DFT results

amorphous SiO2 with 4.1 OH/nm², band of the antisymmetric Si-O stretch of O bonded to two Si (one mode per cell) at the reacting site after the step O-H* + Si2Cl6 → O-Si(SiCl3)Cl2* + HCl (SiCl3 = trichlorosilyl), cell area 1.5 nm² / PBEsol (remark: not checked against measurements; one small patch, and a learned potential made the glass; the product may have lower forms) / out-of-plane IR intensity per cell 350 km/mol
amorphous In-Ga-Zn oxide (In:Ga:Zn = 2:1:2), 14 Ga atoms, defect-free, quenched sample 4 / LAK on r2SCAN geometries (remark: such values missed their lab check; a learned potential made the glass) / average absolute nuclear quadrupole coupling constant C_Q of ⁷¹Ga across all sites 15.9 MHz / mean absolute ⁷¹Ga quadrupolar coupling constant C_Q over the 10 sites coordinated by 4 O atoms 15.8 MHz / mean absolute ⁷¹Ga quadrupolar coupling constant C_Q over the 3 sites coordinated by 5 O atoms 16.8 MHz
InP, P-site B (B_P), under the most favourable growth conditions for the dopant, Δμ_B = -0.28 eV and Δμ_P = -0.71 eV relative to the elemental phases / r2SCAN+rVV10 with HSE06 band edges (remark: not checked against measurements) / ΔEf(q = 0) with the Fermi energy at the VBM 3.59 eV / ΔEf(q = -1) with the Fermi energy at the VBM 3.70 eV / ΔEf(q = -2) with the Fermi energy at the VBM 4.37 eV / defect formation energy E^f for a mid-gap Fermi level 2.95 eV
amorphous In-Ga-Zn oxide (In:Ga:Zn = 1:3:2), O atom (bonded to 3 Ga; 2.64 Å from the defect) at interstitial H (charge +1; as a hydroxyl; nearest metals Ga at 2.3 Å, Zn at 2.4 Å, Zn at 2.7 Å, Zn at 2.7 Å and Ga at 3.2 Å) / HSE06 on r2SCAN geometries (remark: such values missed their lab check; a learned potential made the glass) / nuclear quadrupole coupling constant C_Q of ¹⁷O 6.07 MHz
CCHC(a) → CHC(a) + C(a) on Rh(111) precovered with 13.9 × 10¹⁴ O atoms/cm², surface cell area 1.01 nm² / harmonic transition-state theory on optB88-vdW//rev-vdW-DF2 (remark: the same calculation in rev-vdW-DF2 missed its lab check on clean surfaces' barriers; the surface itself rearranges; the layer rearranges into a higher form than its reference, and a lower one may exist; an adsorbed state may be short-lived; the saddle has no imaginary mode on a rigid slab; the barrier may be too low, as DFT didn't follow the whole path) / 200 °C forward rate constant, log10(k/s⁻¹) -7.6 / 300 °C forward rate constant, log10(k/s⁻¹) -3.8 / 400 °C forward rate constant, log10(k/s⁻¹) -1.2
•C≡Si3 center with H added close to the SiO2/4H-SiC{0001} interface of model 3, C-face (000-1) 4H-SiC under study at interface 2 with SiO2, defect depth 0.9 Å in the 4H-SiC / r²SCAN (remark: one site in one model; a lower structure may be missing; the same calculation in HSE06 missed its lab check) / binding energy (positive if bound) relative to interstitial H 5.0 Å into the 4H-SiC (Fermi level at the VBM of 4H-SiC) 2.86 eV / binding energy (positive if bound) relative to interstitial H 5.0 Å into the 4H-SiC (Fermi level at mid-gap of 4H-SiC) 4.16 eV / binding energy (positive if bound) relative to interstitial H 5.0 Å into the 4H-SiC (Fermi level at the CBM of 4H-SiC) 2.13 eV
monoclinic GaInO4Zn (P2/m), O vacancy defect (Vac_O), ordered-cation cell, O site, neighbours 3 In + 1 Zn, d_avg = 2.12 Å, M = 0 μB (q = +2), M = 1 μB (q = +1), metastable at q = +2 / DD-r2SCAN (remark: one charge is never the lowest (negative U); from an extrapolated curve; such values missed their lab check) / relaxation energy in charge state +1, from the equilibrium geometry of charge state +2 0.90 eV / Huang–Rhys factor for lattice relaxation after the charge-state change +2 → +1, evaluated in charge state +1 37
elementary step H2* + F* ⟶ HF* + H* on F-precovered Ir(111) at 7.8 F per nm², surface cell area 1.03 nm² / rev-vdW-DF2 / length of the breaking H-H bond at the TS 1.04 Å / length of the forming H-F bond in the transition state 1.40 Å / transition-state imaginary-mode wavenumber with immobile slab atoms, sign dropped 728 cm^-1 / Bader charge on the adsorbate in the transition state (net) -0.29 e / zero-point energy correction to the forward activation energy -0.06 eV
cubic AlLi (Fd-3m), Al-on-Li antisite (Al_Li) / r2SCAN + defect scattering theory (remark: not checked against measurements) / specific residual resistivity (dilute limit) 16.1 μΩ cm per at.%
β-CSi, O in an interstitial position (O_i), neutral defects at 1e20 cm⁻³ / HSE06 (partly with r2SCAN force constants) + T-matrix and Boltzmann transport (remark: the same calculation in r2SCAN missed its lab check; from a small supercell, whose images affect the defect strongly; rough, as an atom is too loosely held to be harmonic) / lattice thermal conductivity κL at room temperature with the defect modeled as a massless force-constant perturbation 220 W/(m·K)
HfO2 in space group Pca2₁ (No. 29), (101) growth plane, -1% biaxial strain / r2SCAN+rVV10 / crystal density 10.681 g/cc / effective polar optical phonon frequency 319 cm^-1
amorphous Ga-Zn oxide (Ga:Zn = 5:1), O atom (bonded to 3 Ga; 2.58 Å from the defect) at an O vacancy (charge 0; the missing O was bonded to 2 Ga and 1 Zn; nearest metals Ga at 1.6 Å, Ga at 1.8 Å, Zn at 2.5 Å, Ga at 3.0 Å and Ga at 3.3 Å) / HSE06 on r2SCAN geometries (remark: such values missed their lab check; a learned potential made the glass) / nuclear quadrupole coupling constant C_Q of ¹⁷O 4.74 MHz
wurtzite AlN with Mg on 6.25% of the cation sites and Mo on 2.08% of the cation sites, stress-free, one quasi-random Al44Mg3MoN48 cell, single domain / LDA (remark: not checked against measurements) / elastic modulus C11 371 GPa / elastic modulus C12 141 GPa / elastic modulus C13 113 GPa / elastic modulus C33 321 GPa / elastic modulus C44 108 GPa
Mo(cyclo[CCHCHCHCHCH])(C6H6) adsorbed on Mo(110) precovered with 11.4 O per nm², surface cell area 1.75 nm² / rev-vdW-DF2 (remark: this method missed its lab check on clean surfaces; the layer rearranges into a higher form than its reference, and a lower one may exist; the layer has a lower arrangement that the search missed; it binds differently on the clean surface) / shift in adsorption energy vs. the clean surface (positive if weaker) 2.07 eV
the gas-phase reaction B(tBu)3 → BH(tBu)2 + Me2C=CH2 / transition-state theory on ωB97M-V//PBE0-D3(BJ) (remark: not checked against measurements) / common logarithm of the unimolecular rate coefficient in the high-pressure limit (s⁻¹), 200 °C -1.1 / common logarithm of the unimolecular rate coefficient in the high-pressure limit (s⁻¹), 300 °C 1.4 / common logarithm of the unimolecular rate coefficient in the high-pressure limit (s⁻¹), 400 °C 3.2
monolayer H-MoSTe (Te-Mo-S from bottom to top) on monolayer WSe2 with AbA CaC stacking, stacking written from the bottom layer up, anion sites capitalized, lattice mismatch fully accommodated by strain / HSE06-D3(BJ) on r2SCAN+rVV10 geometries (remark: not checked against measurements; sensitive to the layer spacing, which this method didn't relax) / total energy relative to the AbA BcB configuration -11.68 meV per unit cell
an adlayer of atomic O on Co(0001), 0.85 nm² cell / rev-vdW-DF2 / work function for an areal density of 15.3 adsorbates per nm² 6.81 eV / Bader net charge per adsorbed species (mean) at 15.3/nm² -0.72 e / work function for an areal density of 16.5 adsorbates per nm² 6.85 eV / Bader net charge per adsorbed species (mean) at 16.5/nm² -0.70 e / work function for an areal density of 18.8 adsorbates per nm² 6.88 eV / Bader net charge per adsorbed species (mean) at 18.8/nm² -0.68 e
hydrogen-passivated germanium (111) surface, reaction AsH3(g) + H* → AsH2* + H2(g) (exchange with a surface group; the two bonds swap partners) at a surface Ge atom, 1.25 nm² surface cell / transition-state theory on r2SCAN+rVV10 (remark: not checked against measurements) / lg(r/s⁻¹) per free surface site, gas → TS, 1 Torr, 300 °C -11.1 / lg(r/s⁻¹) per free surface site, gas → TS, 1 Torr, 400 °C -9.0 / lg(r/s⁻¹) per free surface site, gas → TS, 1 Torr, 500 °C -7.4
vacancy-compensated Be-doped wurtzite Al0.67Sc0.33N (Be on 12.5% of cation sites, vacancies on 4.17% of N sites), zero stress, one Al26Sc16Be6N46 special quasirandom structure (SQS) / PBEsol (remark: the same calculation in r2SCAN+rVV10 missed its lab check) / ε∞ (E ⊥ c) 5.54 / ε∞ (E ∥ c) 5.97
Cl2 adsorbed on the clean GaN(10-10) surface, molecular adsorption, coverage 1.01 nm⁻² / rev-vdW-DF2//r2SCAN+rVV10 (remark: not checked against measurements; at best metastable, as a reacted form is lower in r2SCAN+rVV10) / binding energy to the surface (negative if bound) -0.84 eV
Si_Co substitution at the CSL Σ5 (310)[001] symmetric tilt boundary in CaF2-structured CoSi2, Γ = 1/0.89 nm⁻² (antisite atoms) / RPBE (remark: not checked against measurements) / E_seg at the most stable segregation site, relative to a substitutional site in bulk CoSi2 (negative if bound) -1.03 eV
amorphous In-Ga-Zn oxide (In:Ga:Zn = 10:1:1), In atom (with a share of the trapped electrons; neighbours O at 2.10, 2.12, 2.15 and 2.28 Å; nearest metal In at 2.87 Å; 1.85 Å from the defect) at an O vacancy (charge 0; the missing O was bonded to 3 In; nearest metals In at 1.5 Å, In at 1.9 Å, In at 2.6 Å, In at 3.0 Å and In at 3.5 Å) / LAK on r2SCAN geometries (remark: such values missed their lab check, which had only other elements; a learned potential made the glass) / ¹¹⁵In NQCC (C_Q) 113 MHz / asymmetry parameter η of the electric field gradient tensor 0.51
Na2Si2O5 in non-crystalline form, reaction Si-O + H2O → Si-OH + H-O of one molecule with one Si-O bond, for cleavage of one 1.67 Å bond chosen for its low final-state energy, with attack on Si bound to 4 O and the leaving O bridging 2 Si and 1 Na at 92° and 150° to the cleaved bond / r2SCAN+rVV10 (remark: barely checked against measurements; a learned potential made the glass; other bonds change too; probably about 0.2 eV too low, to judge by coupled cluster on molecules; the search is unsure in glasses with a metal) / reaction barrier measured from the free molecule and the empty glass 0.62 eV
third transition state in the aqueous cleavage of the Si-O bond of Si(OH)3-OSi(OH)3 (a cluster model of SiO2) by water (helped by acetic acid), 3 further explicit waters, etchant at 1 mol/L, associative path; at this point: Si-O breaks / B3LYP-D4/C-PCM / Si-O bond distance (bond to the leaving group) 2.237 Å / imaginary frequency magnitude 114 cm^-1
Br loss from SiBrN(CH3)2* to give SiN(CH3)2* and Br* on the Si-terminated (10-11) facet of hexagonal-phase MoSi2 / RPBE//rev-vdW-DF2 (remark: not checked against measurements; the surface itself rearranges) / reaction energy with each species adsorbed separately -0.51 eV
the gas-phase ion-pair formation e⁻ + Ru(CO)4(NMe3) → Ru(CO)4⁻ + NMe3⁺ + e⁻ / PBE0-D3(BJ)//ωB97X-D3(BJ) (remark: not checked against measurements) / thermochemical threshold at 0 K 6.65 eV
CH2ICHO adsorbed on Ru(0001) / rev-vdW-DF2 (remark: this method missed its lab check; some starts fell apart, so it may be short-lived) / ΔE_ads (negative for stable adsorption) -2.14 eV / ΔE_form (ref. H2O(g), CH4(g), HI(g), H2(g)) 1.01 eV
pristine α-Al2O3(0001), C atom (in CF; bonded to F, and to O and Al of the surface) of reacted CF2 (split into CF (on Al and O) and F (on Al)), areal coverage of 0.73 per square nanometer / r2SCAN on r2SCAN+rVV10 geometries (remark: other products may be lower) / C Bader charge (ground state) 1.18 e
one extra H2O molecule (intact or dissociated into two OH groups) in amorphous In-Ga-Zn-O (In:Ga:Zn = 2:1:1), at a site beside a void where it rests at charge 0 as two hydroxyls, with O bonded to Zn at 1.97 Å, Zn at 2.04 Å, Ga at 2.08 Å, and O bonded to Zn at 2.01 Å, In at 2.23 Å, In at 2.35 Å / r²SCAN (remark: a learned potential made the glass; not checked against measurements, and a related check on crystals missed; one site in one model; includes a lasting rearrangement of the glass) / energy change on splitting the molecule into two hydroxyl groups -1.03 eV
WH2Cp2 adsorbed on W(110) / detailed balance with unit sticking on optB88-vdW//rev-vdW-DF2 (remark: the same calculation in rev-vdW-DF2 missed its lab check on binding energies; some starts fell apart, so it may be short-lived) / log10 of the desorption rate constant in s⁻¹ at 200 °C -33.9 / log10 of the desorption rate constant in s⁻¹ at 300 °C -24.9 / log10 of the desorption rate constant in s⁻¹ at 400 °C -18.5
gas-phase reaction Zr(N(CH3)2)4 → Zr(N(CH3)2)3(CH3N) + CH3 / rev-vdW-DF2//PBE0-D3(BJ) (remark: not checked against measurements) / reaction enthalpy ΔrH at T = 298 K 323.5 kJ mol⁻¹
a free-standing (100) film of 6 cation layers cut from polar orthorhombic (Pca21) ZrO2, polar axis c, 1×2 cell, bare, doped with 2 N for O and 1 O vacancy per 51 Å² cell, dopants in the outermost cation layer / r2SCAN+rVV10 (remark: not checked against measurements; the doped film is only metastable) / N solution energy E_sol (NH3 as source, H2O as by-product) 3.001 eV per N / dopant-induced shift in the vacuum-level step ΔE_vac (dopant side minus far side) -0.58 eV